Simulation summary

At the the RPA on a second structure type (on r2SCAN's orbitals) level, half-Heusler MgNiBi shows a relative energy of the ZrBeSi-type form by the RPA of 195 meV per atom.

According to the RPA on a second structure type (on r2SCAN's orbitals), ZrPdSn (space group F-43m, no. 216) has a relative energy of the ZrBeSi-type form by the RPA of 111 meV per atom and an absolute RPA energy difference from the ZrBeSi-type form of 111 meV per atom.

According to the RPA on a second structure type (on r2SCAN's orbitals), half-Heusler LiMgP (space group F-43m, no. 216) has a relative energy of the ZrBeSi-type form by the RPA of 186 meV per atom and an absolute RPA energy difference from the ZrBeSi-type form of 186 meV per atom.

At the the RPA on a second structure type (on r2SCAN's orbitals) level, ThIrBi (space group F-43m, no. 216) shows a relative energy of the ZrBeSi-type form by the RPA of 352 meV per atom.

According to the RPA on a second structure type (on r2SCAN's orbitals), half-Heusler ZrPdPb (space group F-43m) has a relative energy of the ZrBeSi-type form by the RPA of 111 meV per atom and an absolute RPA energy difference from the ZrBeSi-type form of 111 meV per atom.

According to the RPA on a second structure type (on r2SCAN's orbitals), MgAuSb (space group F-43m, no. 216) has a relative energy of the ZrBeSi-type form by the RPA of 279 meV per atom and an absolute RPA energy difference from the ZrBeSi-type form of 279 meV per atom.

At the the RPA on a second structure type (on r2SCAN's orbitals) level, half-Heusler ScNiSb shows a relative energy of the ZrBeSi-type form by the RPA of 252 meV per atom.

According to the RPA on a second structure type (on r2SCAN's orbitals), half-Heusler LiCdP has a relative energy of the ZrBeSi-type form by the RPA of 199 meV per atom and an absolute RPA energy difference from the ZrBeSi-type form of 199 meV per atom.

According to the RPA on a second structure type (on r2SCAN's orbitals), ScRhTe (space group F-43m) has a relative energy of the ZrBeSi-type form by the RPA of 333 meV per atom.

At the the RPA on a second structure type (on r2SCAN's orbitals) level, LiSiB (space group F-43m) shows a relative energy of the ZrBeSi-type form by the RPA of 85 meV per atom and an absolute RPA energy difference from the ZrBeSi-type form of 85 meV per atom.

According to the RPA on a second structure type (on r2SCAN's orbitals), half-Heusler titanium cobalt antimonide has a relative energy of the ZrBeSi-type form by the RPA of 359 meV per atom and an absolute RPA energy difference from the ZrBeSi-type form of 359 meV per atom.